DFT results

bare TiN(100) surface, reaction MoCl5 → MoCl4* + Cl* at a full inhibitor layer of hexanethiol (bound by HexSH → C6H13S* + ½ H2; 5.6 per nm²), less one molecule per cell,, surface cell area 1.78 nm², p = 10 Pa
functional: transition-state theory on rev-vdW-DF2//r2SCAN+rVV10
remark: not checked against measurements; from a constrained structure, not a true saddle; other bonds change too; the inhibitors move aside, over an unknown barrier; the top may be a constrained point on the way into the layer; with estimated vibrations
log10(k_−1/s⁻¹) for the reverse step at 400 °C: -6.8

clean W(110) surface, reaction Hf(NO3)4 → HfN4O12* (with its ring open) at a full inhibitor layer of aniline (bound by aniline → C6H6N* + ½ H2; 2.0 per nm²), surface cell area 1.48 nm², p = 10 Pa
functional: transition-state theory on optB88-vdW//r2SCAN+rVV10
remark: not checked against measurements; from a constrained structure, not a true saddle; other bonds change too; with estimated vibrations
log10(k_−1/s⁻¹) for the reverse step at 250 °C: -45.3

clean Ru(0001) surface, reaction WCl5 → WCl3* + Cl* + Cl* (in which further bonds part too), surface cell area 1.01 nm², p = 10 Pa
functional: transition-state theory on optB88-vdW//r2SCAN+rVV10
remark: r2SCAN+rVV10 missed its lab check on sticking probabilities; other bonds change too
log10(k_−1/s⁻¹) for the reverse step at 250 °C: 4.6

amorphous Si3N4 with surface densities of 4.3 NH2 and 4.3 NH per nm², reaction N-H* + WF6 → N-WF5* + HF, surface cell area 1.16 nm², p = 10 Pa
functional: transition-state theory on optB88-vdW//r2SCAN+rVV10
remark: r2SCAN+rVV10 missed its lab check on sticking probabilities; its edge-sharing tetrahedra may be unusually reactive; one patch of a glass that a learned potential made; the saddle may be that of another motion; the slab has a lower form
log10(k_−1/s⁻¹) for the reverse step at 250 °C: 12.3
log10 of the reaction probability per impingement at T = 250 °C: 0.0

amorphous Al2O3 surface with an OH density of 7.2 nm⁻², reaction O-H* + WCl5 → O-WCl4* + HCl at a full inhibitor layer of acetylacetone (enol) (bound by Hacac + OH* → C5H7O2* + H2O; 3.6 per nm²), less one molecule per cell,, surface cell area 1.11 nm², p = 10 Pa
functional: transition-state theory on rev-vdW-DF2//r2SCAN+rVV10
remark: not checked against measurements; a product has no bond to the surface, and might desorb; a surface atom is drawn up, over an unknown barrier; from a constrained structure, not a true saddle; one patch of a glass that a learned potential made; the slab has a lower form; the top may be a constrained point on the way into the layer; with estimated vibrations
log10(k_−1/s⁻¹) for the reverse step at 400 °C: 2.5

amorphous HfO2 surface with an OH density of 6.7 nm⁻², reaction O-H* + Hf(MeCp)2Me2 → O-Hf(MeCp)2Me* + CH4 (Hf(MeCp)2Me2 = dimethylbis(methylcyclopentadienyl)hafnium) at a full inhibitor layer of (dimethylamino)trimethylsilane (bound by SiMe3(NMe2) + H* → SiC3H9* + C2H7N; 2.5 per nm²), less one molecule per cell,, surface cell area 1.19 nm², p = 10 Pa
functional: transition-state theory on r2SCAN+rVV10
remark: not checked against measurements; one patch of a glass that a learned potential made; other bonds change too; with estimated vibrations
log10(k_−1/s⁻¹) for the reverse step at 250 °C: -16.6
E_a,des of the gaseous product at 250 °C (Arrhenius): 0.06 eV
log₁₀ of the Arrhenius prefactor for desorption of the gaseous reaction product, in s⁻¹, at 250 °C: 12.9
lg(k_des/s⁻¹) for gaseous product desorption, T = 250 °C: 12.4

clean Mo(110) surface, reaction [C4H9S]* + MoCl5 → Cl* + [C4H9S]MoCl4* at a full inhibitor layer of butanethiol (bound by BuSH → C4H9S* + ½ H2; 5.9 per nm²), less one molecule per cell,, surface cell area 1.54 nm², p = 10 Pa
functional: transition-state theory on r2SCAN+rVV10
remark: not checked against measurements; from a constrained structure, not a true saddle; other bonds change too; the top may be a constrained point on the way into the layer; with estimated vibrations
log10(k_−1/s⁻¹) for the reverse step at 400 °C: -6.7

clean Cu(111) surface, reaction [C4H9O3P]H* + RuO4 → [C4H9O3P]ORuO2(OH)* at a full inhibitor layer of butylphosphonic acid (bound by BuPO3H2 → PC4H10O3* + ½ H2; 5.4 per nm²), surface cell area 1.48 nm², p = 10 Pa
functional: transition-state theory on rev-vdW-DF2//r2SCAN+rVV10
remark: not checked against measurements; with estimated vibrations
log10(k_−1/s⁻¹) for the reverse step at 250 °C: -4.4
log10 of the reaction probability per impingement at T = 250 °C: -10.2

amorphous SiO2 surface with an OH density of 4.1 nm⁻², reaction O-H* + Hf(OiPr)4 → O-Hf(OiPr)3* + iPrOH (Hf(OiPr)4 = tetraisopropoxohafnium) at a full inhibitor layer of (dimethylamino)trimethylsilane (bound by SiMe3(NMe2) + H* → SiC3H9* + C2H7N; 2.8 per nm²), less one molecule per cell,, surface cell area 1.45 nm², p = 10 Pa
functional: transition-state theory on HSE06-D3(BJ)//r2SCAN+rVV10
remark: not checked against measurements; from a constrained structure, not a true saddle; one patch of a glass that a learned potential made; the slab has a lower form; with estimated vibrations
log10(k_−1/s⁻¹) for the reverse step at 250 °C: 5.8
log10 of the reaction probability per impingement at T = 250 °C: -2.7